First-principles data

According to HSE06 on r2SCAN geometries, an O vacancy (charge +1; the missing O was bonded to 3 In; nearest metals In at 1.9 Å, In at 2.0 Å, In at 2.6 Å, Ga at 2.9 Å and In at 3.1 Å) in amorphous InGaZnO₄ with a low mass density of 5.53 g cm⁻³ (remark: not checked against measurements; a learned potential made the glass; this form is never the stable one in HSE06) has a square root of the second central moment of the full EPR spectrum due to In, Ga and H hyperfine interactions of 300.4 mT, a residual In, Ga and H hyperfine-induced ESR width without the dominant nucleus (SD of the full spectrum about its centre) of 158.0 mT and a spin participation number divided by the number of atoms in the cell (N ≈ 170) of 0.046.